Simulation summary

| compound | system | theory | remark | result |
|---|---|---|---|---|
| WF6 adsorption on fluorinated bixbyite In2O3(111), F coverage 10.1 nm⁻² | adsorbed as the whole molecule, 0.56 per square nanometre | HSE06-D3//r2SCAN+rVV10 | not checked against measurements; one of several forms of this termination; a bond of the surface opens | adsorption energy (negative if bound) -0.95 eV |
| acetic acid adsorbed on bare α-Al2O3(1-102) | adsorbed as the whole molecule, 0.82 per square nanometre | HSE06-D3//r2SCAN+rVV10 | at best metastable, as a reacted form is lower in r2SCAN+rVV10 | adsorption energy (negative if bound) -1.92 eV |
| SiH3N(CH3)2 adsorbed on Si-terminated C54-TiSi2(111) precovered with 5.9 I per nm² | 1.36 nm² cell | optB88-vdW//rev-vdW-DF2 | the same calculation in rev-vdW-DF2 missed its lab check on clean surfaces; an adsorbed state may be short-lived; the layer has a lower arrangement that the search missed | adsorption energy (negative if bound) -0.61 eV |
| Ti(N(CH3)2)2Cl2 adsorbed on Al-terminated γ-TiAl(110) precovered with 5.8 C2H5 per nm² | 1.37 nm² surface supercell | RPBE//rev-vdW-DF2 | the same calculation in rev-vdW-DF2 missed its lab check on clean surfaces; the surface itself rearranges; may include a further rebuilding of the surface | adsorption energy (negative if bound) 0.27 eV |
| Ru(acac)2(CO)2 adsorbed on Al-terminated RuAl(100) precovered with 11.2 H per nm² | 1.61 nm² cell, acac: acetylacetonate | RPBE//rev-vdW-DF2 | the same calculation in rev-vdW-DF2 missed its lab check on clean surfaces | adsorption energy (negative if bound) -2.24 eV; change in adsorption energy from the clean surface (positive if weaker) -0.04 eV |
| WOF4 at Si-terminated WSi2(112) (tetragonal polymorph) precovered by 3.2 N(CH3)2 per nm² | 1.24 nm² surface supercell | optB88-vdW//rev-vdW-DF2 | the same calculation in rev-vdW-DF2 missed its lab check on clean surfaces | adsorption energy (negative if bound) -0.93 eV; change in adsorption energy from the clean surface (positive if weaker) -0.23 eV |
| Ti(N(CH3)2)2Cl2 adsorbed on Al-terminated Al3Ti(110) precovered with 17.1 Al per nm² | 1.4 nm² cell | RPBE//rev-vdW-DF2 | the same calculation in rev-vdW-DF2 missed its lab check on clean surfaces | adsorption energy (negative if bound) 0.68 eV; change in adsorption energy from the clean surface (positive if weaker) 0.84 eV |
| AlHCl2 adsorbate on Al/Cu-terminated η2-CuAl(001) slab (axes b < c < a) | - | optB88-vdW//rev-vdW-DF2 | the same calculation in rev-vdW-DF2 missed its lab check | adsorption energy (negative if bound) -2.16 eV; formation energy (against Al(s), HCl(g) and H2(g)) -4.07 eV |
| HCOOH adsorbed on Ru(0001) precovered with 0.6 cymene per nm² | 1.59 nm² cell, cymene: p-cymene | RPBE//rev-vdW-DF2 | the same calculation in rev-vdW-DF2 missed its lab check on clean surfaces | adsorption energy (negative if bound) -0.07 eV |
| CF4* on Rh(100) | - | r2SCAN+rVV10//rev-vdW-DF2 | the same calculation in rev-vdW-DF2 missed its lab check | adsorption energy (negative if bound) -0.24 eV; formation energy (against HF(g), CH4(g) and H2(g)) 2.29 eV |
| Pt(MeCp)Me3 adsorbed on GaN(0001), with NH2 on three in four of the top Ga atoms and NH3 on the rest | adsorbed as the whole molecule, 0.95 per square nanometre | r2SCAN+rVV10 | not checked against measurements; the slab has an unscreened polarization field | adsorption energy (negative if bound) -0.63 eV |
| (methylcyclopentadienyl)trimethylplatinum on pristine tantalum (110) | adsorbed as the whole molecule, 0.81 per square nanometre | rev-vdW-DF2 | the same calculation in r2SCAN+rVV10 missed its lab check; partly dissociated, with a bond stretched by over 18%; at best metastable, as a reacted form is lower in r2SCAN+rVV10 | adsorption energy (negative if bound) -2.39 eV |
| SiH2I2 adsorbed on Ni/Si-terminated NiSi(111) precovered with 8.6 CO per nm² | 1.16 nm² cell | optB88-vdW//rev-vdW-DF2 | the same calculation in rev-vdW-DF2 missed its lab check on clean surfaces; the surface itself rearranges; it may split as it lands | adsorption energy (negative if bound) -0.62 eV |
| SiH2Cl2 on an AlN(10-10) slab terminated by one OH per top Al atom and one H per top N atom | adsorbed as the whole molecule, 1.08 per square nanometre | rev-vdW-DF2//r2SCAN+rVV10 | not checked against measurements; the surface is metastable, as it has a lower form | adsorption energy (negative if bound) -0.47 eV |
| MgCp2 adsorbed on fluorinated rutile SnO2(110), with 4.7 terminal F and 4.7 bridging F per nm² | adsorbed as the whole molecule, 0.78 per square nanometre | RPBE-D3//r2SCAN+rVV10 | not checked against measurements; partly dissociated, with a bond stretched by over 18%; the gap nearly closes, so it's sensitive to the cell and method; depends on the slab's thickness; at best metastable, as a reacted form is lower in r2SCAN+rVV10 | adsorption energy (negative if bound) -2.36 eV |
| InMe3 adsorbed on α-cristobalite SiO2(101) with 4.9 NH2 per nm² | coverage 0.61 per nm², intact | ωB97M-V//r2SCAN+rVV10 | not checked against measurements; the surface is metastable, as it has a lower form | adsorption energy (negative if bound) -1.12 eV |